DFT results

Compound	Space group	System	Method	Remark	Result
Pd2Sn	Pnma	Co at the Sn position, 1-in-8 replacement	GGA-PBEsol	-	density of states within about 0.4 eV of the Fermi level 0.481 states/eV per atom; spin polarisation near the Fermi level -31.67 %; net spin moment of the cell 2.251 μB; largest spin moment on one atom 2.067 μB
Ta3Nb3W2C4	P3m1	Zr substituting for Ta (site 2 of 3), 1 in 12	GGA-PBEsol	-	density of states within about 0.4 eV of the Fermi level 0.402 states/eV per atom
Ni3AuSb8	R-3	-	AM05	-	density of states within about 0.4 eV of the Fermi level 0.422 states/eV per atom
Y8As3Te4S	R-3m	Cl substituting for Te (site 2 of 2), 25% Cl	vdW-DF-cx	-	density of states within about 0.4 eV of the Fermi level 0.418 states/eV per atom
Mg2IrZn2	C2/c	In substituting for Zn, 1 in 12	HSE	-	density of states within about 0.4 eV of the Fermi level 0.283 states/eV per atom
Co2Ni5Pd7	P3m1	-	GGA-PBEsol	-	density of states within about 0.4 eV of the Fermi level 1.413 states/eV per atom; spin polarisation near the Fermi level -59.15 %; largest spin moment on one atom 2.018 μB
Cu3Sn	P63/mmc	Pd at the Sn position, 1-in-6 replacement	r2SCAN+SOC	-	density of states within about 0.4 eV of the Fermi level 0.285 states/eV per atom
delta′-NNb	-	Pt at the Nb position, 1-in-18 replacement	r²SCAN	-	density of states within about 0.4 eV of the Fermi level 0.220 states/eV per atom
Hf3In3Rh2	P31m	Sn at the In position, 1-in-18 replacement	LDA	-	density of states within about 0.4 eV of the Fermi level 0.465 states/eV per atom
Ca8PdAu5	I-4	-	optB86b-vdW	-	density of states within about 0.4 eV of the Fermi level 0.522 states/eV per atom
In2Se	P63/mmc	neutral missing Se atom, 24 atoms per supercell	HSE	-	density of states within about 0.4 eV of the Fermi level 0.289 states/eV per atom
Mg2Rh	I4/mcm	Ag at the Mg position, 1-in-16 replacement	r2SCAN+SOC	-	density of states within about 0.4 eV of the Fermi level 0.422 states/eV per atom
AgPt2Sc	I4/mmm	neutral antisite Ag on the Pt sublattice, 32 atoms per supercell	HSE	-	density of states within about 0.4 eV of the Fermi level 0.263 states/eV per atom
As3Ca4La2O2	I4/mmm	-	r²SCAN	doubtful	density of states within about 0.4 eV of the Fermi level 0.235 states/eV per atom
Ag2CuSn	P4/mmm	Mn substituting for Cu, 1 in 8	GGA-PBEsol	-	density of states within about 0.4 eV of the Fermi level 0.314 states/eV per atom; spin polarisation near the Fermi level -6.64 %; net spin moment of the cell 4.043 μB; largest spin moment on one atom 3.656 μB
Cr2TiW2N5	P3m1	-	TASK	-	density of states within about 0.4 eV of the Fermi level 0.585 states/eV per atom
AuIr13Rh2	Cm	near pair	HSE	-	density of states within about 0.4 eV of the Fermi level 0.689 states/eV per atom
HfSe	P63/mmc	neutral Hf vacancy, 36-atom cell	HSE	-	density of states within about 0.4 eV of the Fermi level 0.280 states/eV per atom
FeGeMn	Pnma	-	vdW-DF-cx	-	density of states within about 0.4 eV of the Fermi level 0.587 states/eV per atom; spin polarisation near the Fermi level -46.19 %; largest spin moment on one atom 2.939 μB
Au3BiInSn	R3	-	MS0	-	density of states within about 0.4 eV of the Fermi level 0.406 states/eV per atom
HfNiSi2Ti	Pmc21	-	MS-B86bl	-	density of states within about 0.4 eV of the Fermi level 0.475 states/eV per atom; energy of mixing from Ti2NiSi2 and Hf2NiSi2 in the P4/mbm structure 3.895 meV/atom
FeScZr2	P4mm	neutral missing Zr atom (14-fold site), 32 atoms per supercell	GGA-PBEsol	-	density of states within about 0.4 eV of the Fermi level 1.059 states/eV per atom
CoPtO4	I41md	-	HISS	-	density of states within about 0.4 eV of the Fermi level 0.069 states/eV per atom; spin polarisation near the Fermi level -97.31 %; largest spin moment on one atom 0.377 μB
AgLa2Si3	Fmmm	Ba at the La position (next to 4 Ag and 8 Si), 1-in-8 replacement	r²SCAN	-	density of states within about 0.4 eV of the Fermi level 0.421 states/eV per atom
A15 V3Sn	Pm-3n	-	OFR2	-	density of states within about 0.4 eV of the Fermi level 1.331 states/eV per atom
Cu8Ni4Y	C2/m	neutral H at an interstitial site, 26 atoms per supercell	LDA	-	density of states within about 0.4 eV of the Fermi level 0.569 states/eV per atom
Ca8Sb5Te	I-4	-	WC	-	density of states within about 0.4 eV of the Fermi level 0.471 states/eV per atom
AuFe2Pd5	Pbam	-	r²SCAN	-	density of states within about 0.4 eV of the Fermi level 0.747 states/eV per atom; spin polarisation near the Fermi level -59.12 %; largest spin moment on one atom 3.490 μB
Ba2CaCu2O6Zn	P4/mmm	-	HSE12s	-	density of states within about 0.4 eV of the Fermi level 0.098 states/eV per atom
Nb2Ru	I4/mmm	-	SOGGA	-	density of states within about 0.4 eV of the Fermi level 0.901 states/eV per atom
CuFe3Rh4	P4/mmm	-	GGA-PBEsol	-	density of states within about 0.4 eV of the Fermi level 0.973 states/eV per atom; spin polarisation near the Fermi level 1.99 %; largest spin moment on one atom 3.200 μB
Al4NP2Sb	Pmm2	-	HSE	-	density of states within about 0.4 eV of the Fermi level 0.049 states/eV per atom